First-principles data

Formula  Symmetry  Case  Theory  Remark  Result
1T-SiTe2  P-3m1  -  optB88-vdW  doubtful  density of states within about 0.4 eV of the Fermi energy 0.429 states/eV per atom
Ti3MoC2N2  C2  -  r²SCAN  -  density of states within about 0.4 eV of the Fermi energy 0.357 states/eV per atom
Hf5Si3  P63/mcm  -  r²SCAN-L  -  density of states within about 0.4 eV of the Fermi energy 0.483 states/eV per atom
TiTaC2  P2/m  W substituting for Ti (site 2 of 2), 1 in 6  SOGGA  -  density of states within about 0.4 eV of the Fermi energy 0.324 states/eV per atom
MoSn2  I4/mcm  -  LAK  -  density of states within about 0.4 eV of the Fermi energy 0.405 states/eV per atom
Ca2Pd6Sn  P-3  neutral palladium monovacancy, 27-atom supercell  r²SCAN  -  density of states within about 0.4 eV of the Fermi energy 0.366 states/eV per atom
Sr2Au3Ag  Cm  neutral strontium monovacancy (site 2 of 2), 24-atom supercell  r²SCAN+SOC  -  density of states within about 0.4 eV of the Fermi energy 0.292 states/eV per atom
Pt7Cu  Fm-3m  platinum-site sodium (next to 12 Pt), 1/28 substitution  r²SCAN  -  density of states within about 0.4 eV of the Fermi energy 1.039 states/eV per atom
hexagonal GdH3  P-3c1  -  PBEsol+SOC  -  density of states within about 0.4 eV of the Fermi energy 0.030 states/eV per atom; largest atomic spin magnetic moment 6.761 Bohr magnetons; largest single-atom μ_orb (magnitude) 0.013 Bohr magnetons
Ti3TaCo8  P-4m2  -  r²SCAN  doubtful  density of states within about 0.4 eV of the Fermi energy 1.121 states/eV per atom; spin polarization near the Fermi level -17.64 %; largest atomic spin magnetic moment 1.511 Bohr magnetons
WC-type NbN  P-6m2  Au substituting for Nb, 1 in 27  HSE06  doubtful: the average over energy may be far from the value at the Fermi level itself, and can even change the other way  density of states within about 0.4 eV of the Fermi energy 0.059 states/eV per atom
Sc6GeAs2Te3  P-1  -  r²SCAN  -  density of states within about 0.4 eV of the Fermi energy 0.381 states/eV per atom
HfRuSb  F-43m  neutral antimony-on-ruthenium antisite, 24-atom supercell  PBEsol+SOC  -  density of states within about 0.4 eV of the Fermi energy 0.453 states/eV per atom
312 MAX phase Hf3C2Sn  -  -  HISS  -  density of states within about 0.4 eV of the Fermi energy 0.209 states/eV per atom
Sc5InAl2  I4/mcm  -  PBEsol  -  density of states within about 0.4 eV of the Fermi energy 1.058 states/eV per atom
Ir4NiPd4  Imm2  -  HSEsol  -  density of states within about 0.4 eV of the Fermi energy 0.900 states/eV per atom; enthalpy of mixing ΔH_mix from the I4/mmm end members Ir4Ni5 and Ir4Pd5 15.88 meV per atom